Simulation summary

compound, space group, case, functional, result
AgGaOS, R3m, -, DFT-LDA, "near-Fermi-level density of states (DOS, window half-width ≈ 0.2 eV) 0.119 states/eV per atom"
ZrNbSe2Te2, P2/m, -, SevenNet-l3i5 (machine-learned potential), ΔEf -0.82 eV per atom
barium antimonate (BaSb2O6), P-31m, -1.2% biaxial strain in the (0001) plane, CHGNet 0.3.0 (machine-learned potential), wavenumber of the lowest-lying optical phonon at the Brillouin zone centre (negative if imaginary) 81.00 cm⁻¹
K2Na3Ag3Se4, Cm, +1% biaxial strain in the (001) plane, GGA-PBE, average volume per atom 29.3 Å³ per atom